Calculated properties

We ran GGA-PBE on indium substituting for germanium (site 4 of 8) in Ge4Si3 (space group Cm) (substituted fraction x = 1/24) and found that its substitutional energy is 0.9 eV. When the (11-20) surface of delafossite PdCoO2 (space group R-3m) (4.3 Å film) is calculated with GGA-PBE, the average nearest-neighbor distance is 1.879 Å, the slab thickness between the outermost nuclei is 2.802 Å and the minimum interatomic distance is 1.834 Å. When ordered Hf0.25Zr0.75Se2 (space group P-3m1) is calculated with PBE+D3(BJ), the cell volume per atom is 24 Å³ per atom. When a sheet of FePS3 is calculated with vdW-DF2, the magnetic moment per atom is 0.8 μB per atom. When tantalum mononitride(11-20) (space group P-6m2) (d_slab = 4.4 Å) is calculated with LDA (VWN), the density of states within about 0.2 eV of the Fermi energy is 0.981 states/eV per atom. We ran r²SCAN on chalcopyrite cadmium silicon arsenide (space group I-42d) and found that its B_0 is 68 GPa. We ran GGA-PBE on the (001) surface of RuIn3 (space group P42/mnm) (3.7 Å film) and found that its surface energy γ is 1.1 J m-2. We ran GGA-PBEsol on a neutral tin vacancy (site 2 of 3) in ordered Sn0.3125Ge0.6875 (space group Pmm2) (supercell size: 32 atoms) and found that its density of states within about 0.4 eV of the Fermi energy is 0.250 states/eV per atom. We ran r²SCAN on ordered Mg0.25Zn0.75GeO3 (space group C2) (remark: doubtful: it includes the strain energy of another functional's geometry) and found that its E_form is -1.9 eV/atom. We ran GGA-PBEsol on ZrTiSe2S2 (space group Cmmm) and found that its average distance between Se and its 3 nearest neighbours is 2.597 Å. When neutral fluorine at an interstitial site in 2H-molybdenum ditelluride (biaxially strained by +2% in the (0001) plane, supercell of 24 atoms, tellurium-rich) is calculated with vdW-DF2 (remark: doubtful: it includes the strain energy of another functional's geometry), the energy of formation is -0.2 eV. When a (010) film of PtNiGeSi (about 12 Å thick, with Ru for the outermost Pt) is calculated with r²SCAN, the N(E_F) is 0.396 states/eV per atom.